According to HSE06@PBE, the point defect V_S^0 (site 3 of 3) in Cd2SSe (P3m1, #156) (36-atom cell) has a theoretical largest gap near EF of 1.674 eV and a theoretical energy gap between occupied and unoccupied states of 1.674 eV.
At the HSE06@PBE level, the point defect Cl_O in sinoite (disilicon dinitride oxide) (1 in 6) shows a theoretical largest gap near EF of 4.504 eV, a theoretical energy gap between occupied and unoccupied states of 1.129 eV, a net spin magnetisation per cell of 1 Bohr magnetons and a highest spin moment of any atom of 0.167 Bohr magnetons.